rhombohedral KTmO2 in R-3m | HSE06 (remark: 4f levels left out) | calculated E_g 5.69 eV
InClF2 in P42/mnm | r2SCAN+rVV10 | shear modulus μ 23 GPa | elastic modulus 58 GPa
tetragonal iron(III) tellurate in P42/mnm | r2SCAN+U | maximum local magnetic moment 4.02 Bohr magnetons | magnetization 0.00 T | energy advantage of parallel spin alignment over the best alternative arrangement -85 meV per magnetic atom [experimental value: ordered moment 4.2 μB (tetragonal, for Fe, neutron diffraction)]
(111) cubic CeSn3 surface in Pm-3m | RPBE (remark: on (111), O next to Ce, H to Ce and Sn) | activation barrier E_a for dissociating gaseous H2O on the surface, calculated with the RPBE functional 0.37 eV | RPBE activation energy for H2O* dissociation 0.84 eV | H2O dissociation TS energy (RPBE) 0.373 eV | final-state energy E_FS for H2O dissociation (adjacent fragments, RPBE) -0.31 eV
SrNiSn3 in I4mm | r2SCAN | ρ 6.80 g cm⁻³ | cohesive energy 3.68 eV atom⁻¹ | density of states at the Fermi level 0.342 per eV per atom
(101) monoclinic Au7CdAl2 surface in P21, slab: large | RPBE | ΔE_ads(OH) at the RPBE level -0.72 eV | ΔE_ads(OOH) at the RPBE level 3.01 eV | OH adsorption energy minus OOH adsorption energy using the RPBE functional -3.73 eV
cubic TiPtZn2 in F-43m | r2SCAN | shear modulus μ 33 GPa | elastic modulus 93 GPa
tetragonal Ag2BeGeSe4 in I-4 | HSE06 | calculated direct gap E_g^dir 1.74 eV | calculated SOC-corrected band gap 1.68 eV | ρ 5.51 g cm⁻³ | decomposition energy (negative if stable) 0 meV per atom